Simulation summary

When tetragonal SrRhNiGa₂ (I4̄m2, tetragonal) is calculated with r²SCAN+SOC, the DOS near EF (about ±0.4 eV) is 0.432 states/eV per atom. When Ni3Au2CuSn6 (P-31m) is calculated with vdW-DF-C09, the DOS near EF (about ±0.4 eV) is 0.440 states/eV per atom. When triclinic Pt₃BSi₈P₆ (P1, triclinic) (near configuration) is calculated with DFT-PBEsol (remark: doubtful: this method may have relaxed the cell to another structure than the given one), the energy change ΔE on forming the pair from isolated defects is 0.180 eV. When monoclinic Ba₂SrSn₂Sb₄ (C2/m, monoclinic) is calculated with PET-OMat-S (machine-learned potential), the incompressibility is 23 GPa. We ran DFT-HSE06 on MgHg4STe4 (Imm2) and found that its theoretical max. energy gap near EF is 0.270 eV and its theoretical ε(lowest unoccupied) − ε(highest occupied) is 0.270 eV. When Ga at the Sn position in tetragonal SrMg₂SnSi (I4mm, tetragonal) (site fraction 1/5) is calculated with DFT-r2SCAN, the substitution energy E_sub is 0.11 eV. When orthorhombic HfTi₂C (1 0 0) (Cmmm, orthorhombic) (11.4 Å thick layer) is calculated with DFT-PBEsol, the theoretical band-gap energy is 0.00 eV. When TaNbW2 (P4mm) is calculated with DFT-HSE06, the DOS near EF (about ±0.4 eV) is 0.580 states/eV per atom. We ran DFT-r2SCAN on Ga at the Ge position in tetragonal SrMg₆Ge₂ (P4/mmm, tetragonal) (site fraction 1/8) and found that its a is 4.479 Å, its c-axis lattice parameter is 10.37 Å, its mean distance between the dopant and its 5 nearest neighbours is 2.718 Å and its volume change per atom is 0.123 %. We ran WC on triclinic AgPd₅Al (P1, triclinic) (remark: doubtful: it includes the strain energy of another functional's geometry) and found that its Ag₆Al–Pd₆Al mixing energy (R3̄ endmembers as reference) is -21.32 meV atom⁻¹. When tetragonal AuCuIn₂Te₄ (I4̄, tetragonal) is calculated with DFT-r2SCAN, the a is 6.330 Å and the c-axis lattice parameter is 12.69 Å. We ran DFT-HSE06 on tetragonal Na₃GaI₄ (1 0 0) (I4/mmm, tetragonal) (9.6 Å thick layer) and found that its γ_surf is 0.09 J/m^2. We ran DFT-HSE06 on trigonal YScCu₂Ga₂ (P3̄m1, trigonal) and found that its theoretical band-gap energy is 0.00 eV. When the (11-20) surface of FeCoNi2 (P-3m1) (7.4 Å film) is calculated with DFT-HSE06 (remark: doubtful: the run may have ended in a false, metastable or unconverged electronic or spin state), the electron work function is 4.31 eV. We ran BEEF-vdW on a neutral vacant Te site (site 4 of 4) in a sheet of Ga₆Te₄SeS (60-site supercell) (remark: doubtful) and found that its IP is 5.63 eV. When Cd at the Ti position in L12 TiPt₃ (Pm3̄m, cubic) (site fraction 1/8) is calculated with MACE-MPA-0 (machine-learned potential), the substitution energy E_sub is 1.92 eV. When Re substituting for Sn in Au5Sn (R32) (1 in 4) is calculated with PET-OMat-S (machine-learned potential), the substitution energy E_sub is 2.82 eV. We ran DFT-r2SCAN on S at the O position (next to 4 Lu) in Lu₂Ir₂O₇ pyrochlore (site fraction 1/28) and found that its substitution energy E_sub is 5.52 eV. When the (11-20) surface of Hf2N2Se (P63/mmc) (7.2 Å film) is calculated with MS-PBEl, the CBM depth below vacuum is 4.18 eV. We ran DFT-HSE06 on the (101) surface of ZrPd5In4 (P4/mmm) (6.5 Å film) and found that its DOS near EF (about ±0.2 eV) is 0.474 states/eV per atom. We ran r²SCAN+SOC on monoclinic HfO₂ (1 0 0) (5.0 Å thick layer) (remark: doubtful: it includes the strain energy of another functional's geometry) and found that its γ_surf is 1.77 J/m^2. When In2GaSb3 (C2/m) is calculated with DFT-PBEsol, the DOS near EF (about ±0.4 eV) is 0.380 states/eV per atom. We ran r²SCAN-L on CaIr2SiGe (P4/nmm) and found that its theoretical band-gap energy is 0.00 eV. We ran DFT-r2SCAN on Ti2Pt2NiCuZn2 (P-4m2) and found that its DOS near EF (about ±0.4 eV) is 0.674 states/eV per atom. When orthorhombic Y₅Bi₄Sb (Immm, orthorhombic) is calculated with HLE17, the DOS near EF (about ±0.4 eV) is 0.133 states/eV per atom. When Ga at the Tl position in tetragonal LiTlSe₂ (I4̄2d, tetragonal) (site fraction 1/8) is calculated with sX-LDA, the theoretical max. energy gap near EF is 1.437 eV and the theoretical ε(lowest unoccupied) − ε(highest occupied) is 1.437 eV. When tetragonal LaIrRhAs₂ (1 0 0) (P4/nmm, tetragonal) (8.6 Å thick layer) is calculated with DFT-HSE06, the DOS near EF (about ±0.2 eV) is 0.275 states/eV per atom. We ran SevenNet-l3i5 (machine-learned potential) on orthorhombic CsHO (Pnma, orthorhombic) and found that its formation energy from the elements is -1.28 eV per atom. Measurements on CsHO (Cmcm) find a formation enthalpy of -406.5 kJ/mol (298 K). When the neutral N self-interstitial in triclinic In₃N₂P (P1, triclinic) (24-site supercell) is calculated with rev-vdW-DF2 (remark: doubtful: the moment doesn't fit the electron count, so bands are partly filled on this k-mesh), the total spin magnetic moment of the cell is 1.179 μ_B and the highest spin magnetic moment among all atomic sites is 0.315 μ_B. We ran DFT-r2SCAN on a two-dimensional crystal of In₇GaSe₈ (remark: doubtful) and found that its IP is 6.22 eV. When PdNiGe (P4/nmm) is calculated with DFT (LDA), the DOS near EF (about ±0.4 eV) is 0.224 states/eV per atom. We ran DFT-HSE06 on rhombohedral MnS₂ (R3̄m, rhombohedral) and found that its highest spin magnetic moment among all atomic sites is 3.435 μ_B. When MnS2 (Pa-3) is measured, the ordered moment is 5 μB (for Mn, 4.2 K).